Calculated properties

compound; method; net change in energy since the start [eV]
Si: the Si(001) surface with 3 Cl added and 2 Si removed, structure ddb08b; r²SCAN; -0.30